Simulation summary

* diamond-cubic Ge (Fd-3m), Bi on Ge's site next to Bi on Ge's site, at the measured lattice, charge 0, atom: Bi with 6 Ge at 2.66 to 3.21 Å and 1 Bi at 3.30 Å, part of the defect: r2SCAN ΔSCF (remark: such values missed their lab check, which had only other elements; one k-point can split like atoms by about 0.3 eV; the frozen core may make Bi's shifts too large) Bi 4f core-level binding energy shift relative to substitutional Bi on the Ge site in charge state +1 -0.84 eV, initial-state contribution to the Bi 4f core-level shift relative to substitutional Bi on the Ge site in charge state +1 -0.71 eV, final-state component of the Bi 4f CLS (vs. Bi_Ge with q = +1) -0.13 eV
* hexagonal La2O3, Bi_La center, charge +2, on the O site with 4 La at 2.37 to 2.45 Å, atom: Bi with 6 O at 2.12 to 2.21 Å, part of the defect: r2SCAN ΔSCF (remark: such values missed their lab check, which had only other elements; the frozen core may make Bi's shifts too large) Bi 4f core-level binding energy shift relative to substitutional Bi on the La site in charge state 0 0.39 eV, initial-state contribution to the Bi 4f core-level shift relative to substitutional Bi on the La site in charge state 0 0.47 eV, final-state component of the Bi 4f CLS (vs. Bi_La with q = 0) -0.08 eV